Formula; Symmetry; Method; Result
ordered HfAs0.5P0.5; R3m; r²SCAN; "average partial charge on hafnium by Bader partitioning 1.70 e; average partial charge on arsenic by Bader partitioning -1.49 e; average partial charge on phosphorus by Bader partitioning -1.90 e"
CaYSb; I4/mmm; r2SCAN+rVV10; "average partial charge on calcium by Bader partitioning 1.14 e; average partial charge on yttrium by Bader partitioning 1.31 e; average partial charge on antimony by Bader partitioning -2.24 e"
MnRh2IrS8; P2/m; r²SCAN; "average partial charge on manganese by Bader partitioning 1.00 e; average partial charge on rhodium by Bader partitioning 0.55 e; average partial charge on iridium by Bader partitioning 0.61 e; average partial charge on sulfur by Bader partitioning -0.34 e"
AlP3N3HBr4Cl6; P-1; r2SCAN+rVV10; "average partial charge on aluminum by Bader partitioning 2.36 e; average partial charge on phosphorus by Bader partitioning 3.37 e; average partial charge on nitrogen by Bader partitioning -2.07 e; average partial charge on hydrogen by Bader partitioning 0.51 e; average partial charge on bromine by Bader partitioning -0.79 e; average partial charge on chlorine by Bader partitioning -0.60 e"
Fr2Cr3Se6; C2/m; r2SCAN+rVV10; "average partial charge on francium by Bader partitioning 0.79 e; average partial charge on chromium by Bader partitioning 1.26 e; average partial charge on selenium by Bader partitioning -0.89 e"
Li2Sc2ZrSe6; C2/m; r²SCAN; "average partial charge on lithium by Bader partitioning 0.91 e; average partial charge on scandium by Bader partitioning 1.80 e; average partial charge on zirconium by Bader partitioning 2.08 e; average partial charge on selenium by Bader partitioning -1.25 e"
K2Pa2S5; Cmce; r2SCAN+rVV10; "average partial charge on potassium by Bader partitioning 0.81 e; average partial charge on protactinium by Bader partitioning 2.16 e; average partial charge on sulfur by Bader partitioning -1.19 e"
Ba2In2Si3O10S; Pca21; r²SCAN; "average partial charge on barium by Bader partitioning 1.65 e; average partial charge on indium by Bader partitioning 1.91 e; average partial charge on silicon by Bader partitioning 3.31 e; average partial charge on oxygen by Bader partitioning -1.59 e; average partial charge on sulfur by Bader partitioning -1.14 e"
Ta3SeIBr6; P3m1; r2SCAN+rVV10; "average partial charge on tantalum by Bader partitioning 1.51 e; average partial charge on selenium by Bader partitioning -0.74 e; average partial charge on iodine by Bader partitioning -0.47 e; average partial charge on bromine by Bader partitioning -0.55 e"
Ba3TaO6; C2/m; r²SCAN; "average partial charge on barium by Bader partitioning 1.58 e; average partial charge on tantalum by Bader partitioning 3.00 e; average partial charge on oxygen by Bader partitioning -1.29 e"
MnNi5Se; P4/mmm; r²SCAN; "average partial charge on manganese by Bader partitioning 0.72 e; average partial charge on nickel by Bader partitioning -0.04 e; average partial charge on selenium by Bader partitioning -0.51 e"
Pt12Cu3Ga; P4/mmm; r²SCAN; "average partial charge on platinum by Bader partitioning -0.21 e; average partial charge on copper by Bader partitioning 0.51 e; average partial charge on gallium by Bader partitioning 1.03 e"